Computed values

A neutral Si vacancy (V_{Si}) in willemite-II trisilicon tetranitride in I4̄3d, No. 220 (silicon-rich, 28 atoms/cell) was studied in DFT (PBE) (remark: doubtful: it includes the strain energy of another functional's geometry), where its formation energy equals 9.9 eV.
A neutral C vacancy (V_{C}) in Ti₂InC MAX phase (32-site supercell, all Δμ = 0 relative to the elemental phases) was studied in DFT (PBE), where its formation energy equals 3.3 eV.
A neutral Cd self-interstitial (Cdᵢ) in Cd₃SSe₂ in I4̄m2, No. 119 (30-site supercell, all Δμ = 0 relative to the elemental phases) was studied in PET-OMat-S (machine-learned potential), where its formation energy equals 1.9 eV.
Within AM05, a neutral Pd vacancy (V_{Pd}) in PdZnAl₄ in I222, No. 23 (-1.2% biaxial (100) strain, 24-atom supercell, elemental reference states) (remark: doubtful: it includes the strain energy of another functional's geometry) is found to have a formation energy of 2.5 eV.
A neutral Zr vacancy (site 5 of 5) in ScZr in P3m1 (40-atom cell, Sc-rich) was studied in DFT (PBE), where its formation energy equals 2.1 eV.
A neutral In vacancy in InGaP2 in R-3m (28-atom cell, from the pure elements) was studied in r²SCAN+D3(BJ), where its formation energy equals 2.2 eV.
A neutral H interstitial in Hg2TeSe in P-4m2 (32-atom cell, from the pure elements) was studied in r2SCAN meta-GGA, where its formation energy equals 0.8 eV.
A neutral Sb-on-As antisite defect (Sb_{As}) in ordered AlAs₀.₅Sb₀.₅ in P4̄m2, No. 115 (32-site supercell, all Δμ = 0 relative to the elemental phases) was studied in DFT (PBEsol), where its formation energy equals 0.6 eV.
A neutral S interstitial in Mg6S5Se in P3m1 (36-atom cell, from the pure elements) was studied in DFT (PBEsol), where its formation energy equals 1.1 eV.
Neutral H in an interstitial position (Hᵢ) in LiSb in P4/mmm, No. 123 (lithium-rich, 32 atoms/cell) was studied in DFT (PBEsol) (remark: doubtful), where its formation energy equals 0.7 eV.
Within DFT (PBEsol), a neutral O vacancy in RbKSn2O3 in R-3m (under +1% of biaxial strain in the (0001) plane (on the ordered crystal's own axes), 28-atom cell, from the pure elements) is found to have a formation energy of 4.1 eV.
Within DFT-LDA, a neutral Ga interstitial in GaAlN2 in Cm (48-atom cell, from the pure elements) (remark: doubtful: it includes the strain energy of another functional's geometry) is found to have a formation energy of 8.0 eV.